{"formula": "tetragonal ordered InSb₀.₅As₀.₅", "sg": "#115", "xc": "HSE06", "remark": "doubtful: it includes the strain energy of another functional's geometry", "energy relative to the composition-weighted average of InSb and InAs in their F-43m forms [meV per atom]": 26.13}